DFT-r2SCAN gives a neutral B-on-Pd antisite in Ba2Pd6BSb (C2/m) (30-atom cell, from the pure elements) an E_form of 1.69 eV.
DFT-r2SCAN gives a Pd substitutional on Nb in cubic Nb3Rh (Pm-3n) (1 of 24 replaced) an a-axis length of 5.135 Å, a mean dopant–neighbour distance over the 14 closest atoms of 2.980 Å and a ΔV_atom/V_atom of -0.786 %.
DFT-PBEsol predicts that Sr substituting for Ba (7-fold site) in orthorhombic Ba2SiO4 (Pnma) (1 in 8) has an energy of substitution of -0.16 eV.
DFT-r2SCAN gives a Ni substitutional on Co in cubic ScCo4Al (F-43m) (1 of 16 replaced) a density of states within about 0.4 eV of the Fermi energy of 0.865 states/eV per atom, a near-E_F spin polarization of -43.78 %, a total spin magnetic moment of the cell of 22.15 μB and a maximum site-projected spin moment of 1.722 μB.
DFT (LDA) gives the (100) surface of TaPt2Pd (Pmmn) (13.6 Å film) a computed band gap of 0.00 eV.
DFT-r2SCAN predicts that a (010)-oriented surface of orthorhombic VWAsP (Pmn21) (17.1-Å-thick slab) has a ⟨d_NN⟩ of 2.429 Å, a film thickness measured between the outermost atomic centers of 16.35 Å and a shortest nearest-neighbor distance of 2.359 Å.
DFT (LDA) predicts that trigonal MnPd2O6 (P-31m) has a computed band gap of 0.54 eV.
PET-MAD-S 1.6 (machine-learned potential) gives triclinic Mg6InBi5 (P-1) a shear modulus (VRH average) of 12.80 GPa, a Young's modulus (Voigt–Reuss–Hill average) of 34.63 GPa, a Poisson's ratio from the Hill-averaged bulk and shear moduli of 0.352, a polycrystalline longitudinal sound velocity of 2.927 km/s, a polycrystalline transverse sound velocity of 1.398 km/s and a Debye temperature from elastic constants of 154.9 K.